1. SnPbMgTe<sub>3</sub> (space group P3m1): hybrid DFT (HSE06) computed band gap 0.40 eV
2. ReSnS<sub>2</sub>Se<sub>2</sub> (space group C2/m): rVV10 (remark: doubtful: it relaxed to a cell whose proportions differ from the given one's by over 8%) density of states within about 0.2 eV of the Fermi level 0.651 states/eV per atom, spin polarisation near the Fermi level 30.41 %, largest spin moment on one atom 0.910 μB
3. Zr5Al3 (space group I4/mcm), -1.5% uniaxial strain along [001]: DFT (PBEsol) energy relative to the unstrained cell 2.354 meV/atom, uniaxial stress, positive in tension -2.386 GPa
4. Cu$_{6}$PbSe$_{8}$W (space group F$\bar{4}$3m, #216): PET-OMAD-S (machine-learned potential) shear modulus (Hill average) 17.39 GPa, Young's modulus (Hill average) 46.79 GPa, elastic constant C11 65.44 GPa, elastic constant C12 43.05 GPa, elastic constant C44 23.36 GPa, Poisson's ratio (Hill average) 0.346
5. Al<sub>4</sub>CoGd<sub>2</sub>Si<sub>2</sub> (space group I4/mmm), shear strain of +3% between the [110] and [001] directions: PET-OMat-S (machine-learned potential) energy relative to the unstrained cell 2.645 meV/atom, shear stress 1.566 GPa
6. YFeIrSi2 (space group I-4m2), -2% biaxial strain in the (001) plane: hybrid DFT (HSE06) volume 15.1 Å³ per atom
7. C<sub>5</sub>H<sub>16</sub>N<sub>2</sub>O<sub>10</sub>P<sub>2</sub> (space group P-1), at a pressure of 2 GPa: DD-PBE0 computed band gap 7.39 eV
8. Tl<sub>3</sub>La<sub>4</sub> (space group R-3): DFT (r2SCAN) (remark: without LO-TO splitting) top optical phonon 104 cm⁻¹